Simulation summary

SCAN predicts that RbAu3S2 (C2/m) has an E_f of -0.42 eV atom⁻¹.